First-principles data

InGaZnO4 (amorphous, low density, 4.75 g/cm³), In atom (with a share of the trapped electrons; neighbours O at 2.13, 2.14, 2.18 and 2.19 Å; nearest metal Ga at 2.66 Å; 2.27 Å from the defect) at an O vacancy holding one H (charge -1; as H on metal; the missing O was bonded to 1 In and 2 Ga; nearest metals Ga at 1.6 Å, Ga at 1.8 Å, In at 2.3 Å, Zn at 3.2 Å and Zn at 3.2 Å)
functional: DFT-r2SCAN
remark: such values missed their lab check, which had only other elements; a learned potential made the glass; metals trap two of the electrons, and in HSE06 such forms are almost never as stable as charge +1
¹¹⁵In NMR quadrupolar coupling parameter C_Q: 237 MHz
asymmetry parameter of the nuclear quadrupole interaction: 0.18

gaseous SnHMe3, name: hydridotrimethyltin
functional: B2GP-PLYP-D3(BJ)//ωB97X-D3(BJ)
remark: not checked against measurements
ionisation energy (vertical): 9.81 eV
ionization energy (adiabatic): 8.81 eV

surface product of Ru(tmm)(CO)3 + O-H* → O-Ru(CO)3(tmm·H)* on a-SiO2 with 4.1 OH sites per square nanometer, reaction Ru(CO)3(tmm·H)* + H2 → RuH(CO)3(tmm·H)* + H* (with that H on an atom that held the fragment), 1.45 nm² cell, gas at 10 Pa
functional: transition-state theory on r2SCAN+rVV10
remark: not checked against measurements; a by-product's leaving isn't counted; a product has no bond to the surface, and might desorb; one patch of a glass that a learned potential made; other bonds change too; the product can fall back, so it assumes a further step that takes 1 s; the slab has a lower form; with estimated vibrations
log10 of the site-normalized net reaction rate in s⁻¹ at 150 °C, with competing channels neglected: -12.5
log10 of the site-normalized net reaction rate in s⁻¹ at 250 °C, with competing channels neglected: -9.6
log10 of the site-normalized net reaction rate in s⁻¹ at 350 °C, with competing channels neglected: -8.2
log10 of the site-normalized net reaction rate in s⁻¹ at 450 °C, with competing channels neglected: -8.5

the gas-phase dissociation ZrF2(OH)2 → ZrF2(OH) + OH
functional: B2GP-PLYP-D3(BJ)//ωB97X-D3(BJ)
remark: not checked against measurements
BDE at 0 K: 5.51 eV

sinoite (disilicon dinitride oxide), H_i–C_N pair, charge -1, spin 1/2, about C1 symmetry, nucleus: Si with 1 O at 1.64 Å, 3 N at 1.74 to 1.84 Å and 1 H at 1.80 Å, 1.8 Å from the atom with the most spin
functional: DFT-HSE06
remark: this charge is never the stable one
Voronoi spin population of the atom: 0.057 electrons
l = 0 projected spin population in the atom's PAW sphere: 0.008 electrons
l = 1 component of the spin population in the atom's PAW sphere: 0.031 electrons
d-orbital spin population in the atom's PAW sphere: 0.022 electrons

Mo (molybdenum) in Im-3m, in compression along [110], other stresses relaxed
functional: DFT-PBEsol
σ_true (compression positive) at compressive strain ε = 11%: 32.1 GPa
σ_true (compression positive) at compressive strain ε = 12%: 32.5 GPa
σ_true (compression positive) at compressive strain ε = 13%: 31.9 GPa
σ_true (compression positive) at compressive strain ε = 14%: 28.5 GPa

Si on Al's site in a stack of amorphous Al2O3 between W(110) electrodes with 6.2 more O per nm², 3.1 Å from the electrode's outer plane at interface 1, in the amorphous Al2O3, at a site bonded to 4 O, 8.8×10¹³ per cm²
functional: DFT-r2SCAN
remark: one site in one model; only its sign was checked against measurements
shift in electron barrier height (positive if the EWF increases): -0.20 eV

the C54 TiSi2(001) / 3.4 N atoms per nm² / C54 TiSi2(001) junction, listed from the bottom up, close-packed rows parallel, with a the shortest axis and c the longest
functional: DFT-PBEsol
remark: the same calculation in r2SCAN missed its lab check; an idealized interface
W_sep at the weakest cut: 3.15 J/m2

a-Ga-Zn-O (cation ratio Ga:Zn = 1:1), O atom (bonded to 3 Ga; 3.46 Å from the defect) at interstitial H (charge +1; as a hydroxyl; nearest metals Ga at 2.3 Å, Zn at 2.3 Å, Ga at 2.4 Å, Ga at 2.6 Å and Zn at 2.8 Å)
functional: HSE06 on r2SCAN geometries
remark: such values missed their lab check; a learned potential made the glass
oxygen-17 quadrupolar coupling C_Q: 6.31 MHz

polar orthorhombic (Pca21) Hf0.5Zr0.5O2 with Y on 3.12% of the cation sites, Gd on 3.12% of the cation sites and compensating vacancies on 1.56% of the O sites, stress-free, one quasi-random Hf15Zr15YGdO63 cell, uniform polarization reversal with the polar and spacer layers swapping roles
functional: DFT-r2SCAN
remark: the same calculation in r2SCAN+rVV10 missed its lab check; real films switch at far lower fields
intrinsic coercive field for forward switching, from the steepest slope of the energy path: 10.7 MV/cm
homogeneous-switching coercive field from the path's steepest slope, backward: 8.3 MV/cm

1,3-cyclohexadiene molecule adsorbed on the (10-15) surface of ruthenium, chd: 1,3-cyclohexadiene
functional: rev-vdW-DF2
remark: this method missed its lab check on binding energies
Gibbs free energy change on adsorption (harmonic) at 200 °C and 10 Pa: -1.73 eV
Gibbs free energy change on adsorption (harmonic) at 300 °C and 10 Pa: -1.45 eV
Gibbs free energy change on adsorption (harmonic) at 400 °C and 10 Pa: -1.18 eV

zinc-blende GaSb in F-43m, Si on Sb's site, charge -1, no free-carrier scattering
functional: HSE06 (partly with r2SCAN force constants) + T-matrix and Boltzmann transport
remark: the same calculation in r2SCAN missed its lab check on dopants that give free carriers; the defect's scattering is probably a little low
threshold defect concentration (10% decrease in lattice thermal conductivity κ_lat, 300 K): 2.6e+19 per cm³
threshold defect concentration (50% decrease in lattice thermal conductivity κ_lat, 300 K): 3.4e+20 per cm³

α-gallia, point defect Y_Ga
functional: DD-RSH-CAM
Y–O nearest-neighbour bond length for charge +2: 2.05 Å
yttrium displacement from the lattice site in the +2 charge state: 0.39 Å
Y–O nearest-neighbour bond length for charge +1: 2.11 Å
yttrium displacement from the lattice site in the +1 charge state: 0.24 Å
Y–O nearest-neighbour bond length for charge 0: 2.11 Å
yttrium displacement from the lattice site in the 0 charge state: 0.18 Å

a free-standing (011) film of 8 cation layers cut from monoclinic (P21/c) HfO2, with 2 H2O taken up on each face per 37 Å² cell
functional: one-shot HSE06 on r2SCAN+rVV10 orbitals and geometries
remark: not checked against measurements
ΔE vs. bulk m-phase (P21/c) and free H2O at 0 K: 44.2 meV per cation

F atom elimination from TiFCl upon gas-phase electron capture to leave the TiCl⁻ anion
functional: r2SCAN-D4//ωB97X-D3(BJ)
remark: not checked against measurements
thermodynamic energy threshold E_thr at 0 K: 5.52 eV

H diffusion toward the bulk at the Al-terminated RuAl(100) surface, 1.4 H atoms/nm², from its most stable site on the surface to that up to 2.15 Å deep
functional: rev-vdW-DF2
remark: not checked against measurements
overall activation barrier Ea (not ZPE-corrected): 1.27 eV
zero-point energy correction to the barrier: 0.04 eV
attempt frequency at 300 °C: 6.6e+12 s⁻¹

the Σ19 (331)[1-10] symmetric tilt grain boundary in rock-salt TaC
functional: DFT-r2SCAN
remark: not checked against measurements
grain-boundary energy γGB: 1.992 J/m2
interface excess volume per area: 0.37 Å

3C-silicon carbide in F-43m, point defect La_Si, charge -1, no free-carrier scattering, 1e20 defects/cm³
functional: PBEsol (partly with r2SCAN force constants) + T-matrix and Boltzmann transport
remark: the same calculation in r2SCAN missed its lab check on dopants that give free carriers; the defect's scattering is probably a little low; may not be converged in the phonon mesh; from a small supercell, whose images affect the defect strongly
lattice thermal conductivity (LTC) at T = 200 K: 191 W/mK
lattice thermal conductivity (LTC) at T = 400 K: 133 W/mK
lattice thermal conductivity (LTC) at T = 600 K: 101 W/mK

diamond-cubic Ge in Fd-3m, Co on Ge's site, in its lowest form at each charge
functional: DFT-HSE06
minimum principal component of the elastic dipole tensor, charge state -1, Fermi level at the valence band maximum (positive for expansion): -5.5 eV
P2 (principal elastic dipole components ordered P1 ≤ P2 ≤ P3, positive = expansive), q = -1, EF = E_VBM: 2.0 eV
most positive principal value of the elastic dipole tensor for charge state -1, Fermi level pinned at the VBM (positive for an expansive defect): 2.0 eV

clean Si(001)-2x1 with its in-plane lattice constant changed by +3.0%, reaction SiH3CH3(g) → SiH2CH3* + H* (dissociative adsorption) at the two atoms of one dimer (bare Si and bare Si), 2.51 nm² cell
functional: HSE06-D3(BJ)//r2SCAN+rVV10
remark: not checked against measurements
ΔE_ads before reaction (negative if bound): -0.72 eV
E_rxn (product vs. separated reactants): -2.45 eV

a-InGaZnO (In:Ga:Zn = 2:1:1), O atom (bonded to 1 In and 3 Zn; 3.39 Å from the defect) at interstitial H (charge +1; as a hydroxyl; nearest metals Ga at 2.5 Å, Zn at 2.6 Å, In at 2.7 Å, Zn at 2.8 Å and In at 3.0 Å)
functional: LAK on r2SCAN geometries
remark: such values missed their lab check; a learned potential made the glass; includes a lasting rearrangement of the glass
oxygen-17 quadrupolar coupling C_Q: 0.87 MHz

gaseous ZrCp2Cl2⁻, doublet, anion of: dichlorobis(cyclopentadienyl)zirconium
functional: ωB97X-D3(BJ)
center-to-ligand d_min(Zr–C): 2.460 Å
longest centre–ligand distance r_max(Zr–C): 2.554 Å
distance from the zirconium centre to a ligand chlorine atom: 2.548 Å
θ(Cl–Zr–Cl): 88 degrees
chlorine–zirconium–cyclopentadienyl angle: 107 degrees
∠(Cp_cent–Zr–Cp_cent): 132 degrees

gas-phase reaction LaCp2(iPr) → LaCp2 + iPr
functional: ωB97M-V//PBE0-D3(BJ)
remark: not checked against measurements
ΔH_diss(298 K) of the bond: 248.9 kJ mol⁻¹
Gibbs free energy change of the reaction at 298 K and 1 bar: 192 kJ mol⁻¹
Gibbs free energy change of the reaction at 500 K and 1 bar: 152 kJ mol⁻¹
Gibbs free energy change of the reaction at 700 K and 1 bar: 114 kJ mol⁻¹

amorphous In-Ga-Zn oxide (In:Ga:Zn = 1:3:2), O atom (bonded to 2 Ga and 1 Zn; 2.66 Å from the defect) at an O vacancy (charge 0; the missing O was bonded to 3 Ga; nearest metals Ga at 1.4 Å, Ga at 1.6 Å, Ga at 3.3 Å, Zn at 3.3 Å and Zn at 3.3 Å)
functional: LAK on r2SCAN geometries
remark: such values missed their lab check; a learned potential made the glass
oxygen-17 quadrupolar coupling C_Q: 4.55 MHz

a-InGaZnO (In:Ga:Zn = 1:3:6), Zn atom (bonded to 3 O at 1.87 to 1.96 Å), defect-free, quenched sample 2
functional: LAK on r2SCAN geometries
remark: such values missed their lab check; a learned potential made the glass
⁶⁷Zn C_Q: 50.7 MHz

subsurface interstitial O under the Ni-terminated δ-Ni2Si(100) surface, axes b < a < c, the most weakly bound atom of an adsorbed layer of 5.7 O atoms/nm² (3 per cell), with the others left on the surface, most stable site up to 2.15 Å deep
functional: rev-vdW-DF2
maximum host-atom displacement induced by all O atoms in the cell: 0.98 Å
elastic energy stored in the cell's host lattice by all its oxygen atoms: 2.63 eV

α-aluminium oxide in R-3c, Cu_i–N_O pair, in its lowest form at each charge
functional: DFT-r2SCAN
remark: the supercell may bias an open shell's anisotropy; not checked against measurements
slope of defect formation energy vs. (001) biaxial tensile strain, charge state +1, Fermi level at VBM: -82 meV/%
strain sensitivity of the defect formation energy under [100] uniaxial tensile stress, signed minimum over orientations (q = +1, Fermi level at VBM): -50 meV/%
strain coefficient of the formation energy (tension positive) for uniaxial loading along [100] with free lateral relaxation, most positive over orientations, charge +1, Fermi level at EV: -2 meV/%

clean AlN(10-10) slab, surface Al atom (bonded to 3 N, and to Cl of the adsorbate; 0.1 Å above the adsorbate-free surface's top heavy atom) beside the adsorbed product of the step MoO2Cl2 → MoO2Cl* + Cl*, coverage 1.08 per nm²
functional: r2SCAN ΔSCF on r2SCAN+rVV10 geometries
remark: its lab check passed, but had no case like this; the product may have lower forms
XPS chemical shift of Al 2p3/2 from the substrate component: 0.98 eV
Al 2p3/2 initial-state shift vs. the substrate line: 0.81 eV
final-state contribution to the Al 2p3/2 core-level shift relative to the substrate peak: 0.17 eV

Sc at the Σ9 (221)[1-10] symmetric tilt grain boundary in fcc Cu, one solute atom per 0.77 nm²
functional: RPBE
remark: only its sign in r2SCAN was checked against measurements
change in Griffith work of interfacial separation per solute atom (Rice-Wang, negative if embrittling), solute at the energetically preferred site on either fracture surface: 0.16 eV

bare β-Si3N4(0001), Cl atom (bonded to Al, and to Si of the surface; one of 2 alike) of intact adsorbed AlCl3, coverage 0.67 per nm²
functional: HSE06 ΔSCF on r2SCAN+rVV10 geometries
remark: not checked against measurements; the surface is metastable, as it has a lower form; at best metastable, as a reacted form is lower
Cl 2p3/2 core-level shift (CLS) from the line of Cl bound to Al in gas-phase AlCl3: -0.04 eV

gas-phase dissociative ionization e⁻ + AuMe(CNMe) → Au(CNMe)⁺ + CH3 + 2 e⁻, CNMe: methyl isocyanide
functional: CCSD(T)//ωB97X-D3(BJ)
remark: not checked against measurements
thermodynamic energy threshold E_thr at 0 K: 9.82 eV

gas-phase dissociative ionization e⁻ + InCl2(OtBu) → InCl(OtBu) + Cl⁺ + 2 e⁻
functional: B2GP-PLYP-D3(BJ)//ωB97X-D3(BJ)
remark: not checked against measurements
thermodynamic energy threshold E_thr at 0 K: 16.55 eV